[SCAN+rVV10] Fe2Ge, (10-10) film, about 11 Å thick, with Pt for the outermost Fe: density of states within about 0.2 eV of the Fermi level = 0.579 states/eV per atom, spin polarisation near the Fermi level = -45.94 %, largest spin moment on one atom = 2.886 μB
[HSE] Cd₂ZnS₂Te (P3m1, No. 156), (112̄0) facet, 8.3 Å thick: theoretical smallest direct gap = 2.184 eV
[LDA] HfAuCuZn (F4̄3m, No. 216), (110) facet, 8.9 Å thick: density of states within about 0.2 eV of the Fermi level = 0.548 states/eV per atom
[r2SCAN+rVV10] MnPbTeO₆ (P312, No. 149), (112̄0) facet, 7.7 Å thick (remark: not the ground state): ionization energy = 6.58 eV